First-principles data

Mg3WN4 (space group P2/c), (10-1) surface, slab: large; the study of adsorption in HSE06+D4 (starting from r2SCAN's structures); ΔE_ads of H (HSE06-D4): -0.13 eV
inverse spinel magnesium indium oxide (110) (space group No. 74), slab: large; the study of adsorption in HSE06+D4 (starting from r2SCAN's structures) (remark: at this coverage); ΔE_ads of H (HSE06-D4): 0.07 eV
Ti4C3N (space group R-3m), (01-18) surface; the study of adsorption in HSE06+D4 (starting from r2SCAN's structures); ΔE_ads of H (HSE06-D4): -0.41 eV; ΔE_ads of N (HSE06-D4): 0.02 eV; difference in adsorption energies ΔE_ads(H) − ΔE_ads(N) from D4-corrected HSE06: -0.43 eV
TaVO5 (100) (space group No. 62), slab: large; the study of adsorption in HSE06+D4 (starting from r2SCAN+rVV10's structures); ΔE_ads of H (HSE06-D4): -0.50 eV
Nb2MoBC2 (010) (space group No. 63); the study of adsorption in HSE06+D4 (starting from r2SCAN's structures); ΔE_ads of H (HSE06-D4): 0.06 eV
orthorhombic silver indium sulfide (010), slab: large; the study of adsorption in HSE06+D4 (starting from r2SCAN+rVV10's structures) (remark: at this coverage); ΔE_ads of H (HSE06-D4): 0.72 eV
Na3PtAu2Sn3 (10-10) (space group No. 189), slab: large; the study of adsorption in HSE06+D4 (starting from r2SCAN's structures); ΔE_ads of H (HSE06-D4): -0.13 eV; energy of adsorption of CH3 from the D4-corrected HSE06 hybrid functional: 0.58 eV; hydrogen adsorption energy minus CH3 adsorption energy from HSE06 with the D4 dispersion correction: -0.70 eV
Ni9Pt4SiTe25 (0001) (space group No. 143); the study of adsorption in HSE06+D4 (starting from r2SCAN's structures); ΔE_ads of H (HSE06-D4): -0.64 eV; ΔE_ads of S (HSE06-D4): -0.70 eV; difference in adsorption energies ΔE_ads(H) − ΔE_ads(S) from D4-corrected HSE06: 0.06 eV
AgNbO4 (space group P-1), (11-1) surface; the study of adsorption in HSE06+D4 (starting from r2SCAN's structures); ΔE_ads of H (HSE06-D4): -2.38 eV
rocksalt zirconium carbide (100) (space group No. 225); the study of adsorption in HSE06+D4 (starting from r2SCAN's structures); ΔE_ads of H (HSE06-D4): -0.80 eV; ΔE_ads of N (HSE06-D4): -0.31 eV; difference in adsorption energies ΔE_ads(H) − ΔE_ads(N) from D4-corrected HSE06: -0.50 eV
W3Ge (space group P4/nmm), (001) surface; the study of adsorption in HSE06+D4 (starting from r2SCAN's structures); ΔE_ads of H (HSE06-D4): -0.13 eV
ZnGa2SiP4 (space group I-42m), (102) surface, slab: large; the study of adsorption in HSE06+D4 (starting from r2SCAN's structures); ΔE_ads of H (HSE06-D4): -0.16 eV
MgAl2SiP4 (102) (space group No. 121), slab: large; the study of adsorption in HSE06+D4 (starting from r2SCAN's structures) (remark: at this coverage); ΔE_ads of H (HSE06-D4): -0.19 eV
HfTiV4Mo2O20 (-111) (space group No. 1), slab: large; the study of adsorption in HSE06+D4 (starting from r2SCAN's structures); ΔE_ads of H (HSE06-D4): -1.91 eV
Ba3V2S8 (100) (space group No. 15), slab: large; the study of adsorption in HSE06+D4 (starting from r2SCAN's structures); ΔE_ads of H (HSE06-D4): 0.28 eV
Sr4SiTeSe (space group I212121), (100) surface, slab: large; the study of adsorption in HSE06+D4 (starting from r2SCAN+rVV10's structures) (remark: at this coverage); ΔE_ads of H (HSE06-D4): -0.20 eV
Li11Ti5O16 (1-24) (space group No. 2); the study of adsorption in HSE06+D4 (starting from r2SCAN's structures); ΔE_ads of H (HSE06-D4): -2.83 eV
BiCu3Se4 (space group I-42m), (102) surface; the study of adsorption in HSE06+D4 (starting from r2SCAN's structures); ΔE_ads of H (HSE06-D4): -0.32 eV; ΔE_ads of S (HSE06-D4): 0.59 eV; difference in adsorption energies ΔE_ads(H) − ΔE_ads(S) from D4-corrected HSE06: -0.91 eV
K2VSbSeS4 (011) (space group No. 62), slab: large; the study of adsorption in HSE06+D4 (starting from r2SCAN+rVV10's structures); ΔE_ads of H (HSE06-D4): -0.15 eV
ZrPt2 (013) (space group No. 62); the study of adsorption in HSE06+D4 (starting from r2SCAN's structures); ΔE_ads of H (HSE06-D4): -0.67 eV; energy of adsorption of OH from the D4-corrected HSE06 hybrid functional: -1.69 eV; hydrogen adsorption energy minus OH adsorption energy from HSE06 with the D4 dispersion correction: 1.02 eV
Li2Al2GeTe6 (001) (space group No. 5), slab: large; the study of adsorption in HSE06+D4 (starting from r2SCAN+rVV10's structures); ΔE_ads of H (HSE06-D4): -0.22 eV
Mn13Ge2I24 (space group P-31c), (0001) surface, slab: large; the study of adsorption in HSE06+D4 (starting from r2SCAN's structures); ΔE_ads of H (HSE06-D4): -0.36 eV
Ni2Cu2Zn3Ge (110) (space group No. 123); the study of adsorption in HSE06+D4 (starting from r2SCAN+rVV10's structures); ΔE_ads of H (HSE06-D4): -0.49 eV
YVO3 (112) (space group No. 62), slab: large; the study of adsorption in HSE06+D4 (starting from r2SCAN's structures); ΔE_ads of H (HSE06-D4): -0.28 eV
TmTa2Pt15Sn2 (001) (space group No. 139); the study of adsorption in HSE06+D4 (starting from r2SCAN's structures); ΔE_ads of H (HSE06-D4): -0.68 eV; ΔE_ads of S (HSE06-D4): -2.52 eV; difference in adsorption energies ΔE_ads(H) − ΔE_ads(S) from D4-corrected HSE06: 1.84 eV
Ti3C2N (010) (space group No. 71); the study of adsorption in HSE06+D4 (starting from r2SCAN's structures); ΔE_ads of H (HSE06-D4): -0.40 eV; ΔE_ads of Cl (HSE06-D4): -1.90 eV; difference in adsorption energies ΔE_ads(H) − ΔE_ads(Cl) from D4-corrected HSE06: 1.50 eV
OsPd11Au4Sn16 (10-10) (space group No. 164); the study of adsorption in HSE06+D4 (starting from r2SCAN's structures); ΔE_ads of H (HSE06-D4): -0.76 eV; ΔE_ads of S (HSE06-D4): -1.24 eV; difference in adsorption energies ΔE_ads(H) − ΔE_ads(S) from D4-corrected HSE06: 0.47 eV
NiCuGa3 (11-20) (space group No. 156); the study of adsorption in HSE06+D4 (starting from r2SCAN's structures); ΔE_ads of H (HSE06-D4): -0.24 eV
Co3AlSi5 (11-2) (space group No. 15); the study of adsorption in HSE06+D4 (starting from r2SCAN's structures); ΔE_ads of H (HSE06-D4): -0.49 eV
BaCr4S7 (space group P21/c), (120) surface; the study of adsorption in HSE06+D4 (starting from r2SCAN's structures); ΔE_ads of H (HSE06-D4): -0.94 eV
half-Heusler YPdSb (100) (space group No. 216); the study of adsorption in HSE06+D4 (starting from r2SCAN+rVV10's structures) (remark: at this coverage); ΔE_ads of H (HSE06-D4): 0.34 eV
Ga18Se17 (001) (space group No. 12), slab: large; the study of adsorption in HSE06+D4 (starting from r2SCAN+rVV10's structures) (remark: at this coverage); ΔE_ads of H (HSE06-D4): 0.27 eV